Computed values

GGA-PBEsol gives monoclinic CdMg₂ZnTe₄ (Pm) a compression modulus of 40 GPa.
GGA-PBE gives triclinic NaLiCa₂H₂Si₂O₈ (P1) a formation energy from the elements of -2.53 eV per atom.
GGA-PBE predicts that the (010) surface of YScInN3 (Imm2) (7.1 Å film) has an E_vac − E_VBM of 3.89 eV.
PBE+D3(BJ) predicts that an ultrathin sheet of 1T-HfS₂ (1 monolayer) has a CBM effective mass of 0.41 m₀.
rev-vdW-DF2 gives an ultrathin sheet of monoclinic WAsBr (Pm) (2L) a cleaving energy of 0.48 J/m².
GGA-PBE gives a tetragonal GeSc₂Te₄(100) slab (I4̄m2) (t_film = 5.9 Å) a computed Eg^dir of 1.207 eV.
r²SCAN predicts that the (010) surface of AuCuSn8 (C222) (18.3 Å film) (remark: doubtful) has a D(E) averaged from about 0.2 eV below to about 0.2 eV above EF of 0.470 states/eV per atom.
GGA-PBE gives a neutral N vacancy (next to 6 Nb) in TaNbN2 (P-3m1) (under +1.2% of biaxial strain in the (0001) plane, 32-atom cell, from the pure elements) a formation energy E_f of 2.71 eV.